First-principles data

compound  symmetry  case  theory  work function Φ [eV]
PtCu3Zn  C2/m  (100) surface, 8.2 Å film  GGA-PBEsol  4.41